GGA-PBE predicts that ThPd₃ (space group Pm3̄m) has a theoretical density of 12.16 g/cm^3, an E_hull (compound itself excluded from the hull) of 33 meV atom⁻¹, a cohesive energy (E_coh) of 5.26 eV/atom and a density of states at the Fermi energy of 0.39 per eV per atom.

r²SCAN gives YPdAgGe2 (space group I-4m2) a theoretical density of 7.93 g/cm^3, an E_hull (compound itself excluded from the hull) of 34 meV atom⁻¹, a cohesive energy (E_coh) of 4.38 eV/atom and a density of states at the Fermi energy of 0.30 per eV per atom.

BEEF-vdW gives UPtAs (space group P63/mmc) a theoretical density of 13.29 g/cm^3 and a density of states at the Fermi energy of 1.66 per eV per atom.

r²SCAN+rVV10 gives NiMnFeO₄ (space group Imma) a theoretical density of 5.47 g/cm^3, an E_hull (compound itself excluded from the hull) of -12 meV atom⁻¹, a cohesive energy (E_coh) of 5.29 eV/atom and a density of states at the Fermi energy of 0.14 per eV per atom.

r²SCAN+U+rVV10 gives Cs₂KCrF₆ (space group Fm3̄m) a theoretical density of 4.41 g/cm^3 and an E_hull (compound itself excluded from the hull) of -55 meV atom⁻¹.

r²SCAN predicts that Y2Ni7 (space group R-3m) has a theoretical density of 7.86 g/cm^3, an E_hull (compound itself excluded from the hull) of -5 meV atom⁻¹, a cohesive energy (E_coh) of 4.87 eV/atom and a density of states at the Fermi energy of 0.76 per eV per atom.

r²SCAN predicts that Rh3Tl (space group Pm-3m) has a theoretical density of 13.71 g/cm^3, an E_hull (compound itself excluded from the hull) of 157 meV atom⁻¹, a cohesive energy (E_coh) of 4.44 eV/atom and a density of states at the Fermi energy of 1.10 per eV per atom.

r²SCAN gives MnFe3CoB5 (space group P21/m) a theoretical density of 6.93 g/cm^3, an E_hull (compound itself excluded from the hull) of 29 meV atom⁻¹, a cohesive energy (E_coh) of 5.58 eV/atom and a density of states at the Fermi energy of 0.42 per eV per atom.

r²SCAN+rVV10 gives caesium nitrate (CsNO₃) (space group R3m) a theoretical density of 3.63 g/cm^3, an E_hull (compound itself excluded from the hull) of 23 meV atom⁻¹ and a cohesive energy (E_coh) of 3.94 eV/atom. In the lab, CsNO3 (hexagonal, P31) shows a density of 3.69 g/cm³.

r²SCAN gives manganous sulfide (MnS) (space group P3m1) a theoretical density of 3.39 g/cm^3, an E_hull (compound itself excluded from the hull) of -96 meV atom⁻¹ and a cohesive energy (E_coh) of 4.21 eV/atom. Experimentally, MnS (Fm-3m) has a density of 4 g/cm³ (green form). Experimentally, MnS (NaCl type, Fm-3m) has a cohesive energy of 182.6 kcal/mol.

r²SCAN predicts that CsSnPO₄ (space group P1̄) has a theoretical density of 3.91 g/cm^3 and a cohesive energy (E_coh) of 4.85 eV/atom.

r²SCAN gives barium iron arsenide (BaFe₂As₂) (space group I4/mmm) a theoretical density of 6.15 g/cm^3, an E_hull (compound itself excluded from the hull) of -93 meV atom⁻¹, a cohesive energy (E_coh) of 4.11 eV/atom and a density of states at the Fermi energy of 0.09 per eV per atom.

r²SCAN predicts that Ba5Ga5Bi (space group P-6m2) has a theoretical density of 5.97 g/cm^3, an E_hull (compound itself excluded from the hull) of 16 meV atom⁻¹, a cohesive energy (E_coh) of 3.10 eV/atom and a density of states at the Fermi energy of 0.23 per eV per atom.

GGA-PBE gives Ba2TiSnO6 (space group P4/mmm) a theoretical density of 6.48 g/cm^3, an E_hull (compound itself excluded from the hull) of 11 meV atom⁻¹ and a cohesive energy (E_coh) of 5.72 eV/atom.

r²SCAN+rVV10 gives CuMnO₂(OH)₂ (space group Cm) a theoretical density of 4.38 g/cm^3, an E_hull (compound itself excluded from the hull) of 14 meV atom⁻¹ and a cohesive energy (E_coh) of 4.32 eV/atom.

r²SCAN+U predicts that FeGaO₂F₂ (space group I4₁md) has a theoretical density of 5.01 g/cm^3 and an E_hull (compound itself excluded from the hull) of 103 meV atom⁻¹.

r²SCAN+U+rVV10 gives V₂F₇ (space group Pna2₁) a theoretical density of 3.19 g/cm^3 and an E_hull (compound itself excluded from the hull) of 20 meV atom⁻¹.

GGA-PBE predicts that Pd₇Ga₃ (space group C2/m) has a theoretical density of 10.50 g/cm^3, an E_hull (compound itself excluded from the hull) of 1 meV atom⁻¹, a cohesive energy (E_coh) of 3.96 eV/atom and a density of states at the Fermi energy of 0.31 per eV per atom.

r²SCAN+rVV10 gives TlMo₃Se₃ (space group P6₃/m) a theoretical density of 7.73 g/cm^3 and a cohesive energy (E_coh) of 4.64 eV/atom.

r²SCAN gives Mn₄Fe₁₁Ga₅ (space group I4/m) a theoretical density of 7.60 g/cm^3, an E_hull (compound itself excluded from the hull) of 81 meV atom⁻¹, a cohesive energy (E_coh) of 3.97 eV/atom and a density of states at the Fermi energy of 0.90 per eV per atom.

r²SCAN gives Ti₃Ni₃ZnSi₂ (space group P6̄2m) a theoretical density of 6.18 g/cm^3, a cohesive energy (E_coh) of 4.96 eV/atom and a density of states at the Fermi energy of 0.726 per eV per atom.

r²SCAN+rVV10 gives thallium monochloride (TlCl) (space group P6₃/mmc) a theoretical density of 6.29 g/cm^3, an E_hull (compound itself excluded from the hull) of 50 meV atom⁻¹ and a cohesive energy (E_coh) of 3.00 eV/atom. In experiments on TlCl (Pm-3m), the density is 7004 kg/m³ (303 K) and the cohesive energy is 121.7 kcal/mol.

r²SCAN+rVV10 predicts that Ba₇O₄I₆ (space group C2/m) has a theoretical density of 4.88 g/cm^3 and a cohesive energy (E_coh) of 4.55 eV/atom.

r²SCAN gives Ba₂CrRuO₆ (space group P3̄m1) a theoretical density of 6.69 g/cm^3, an E_hull (compound itself excluded from the hull) of -24 meV atom⁻¹ and a cohesive energy (E_coh) of 5.50 eV/atom.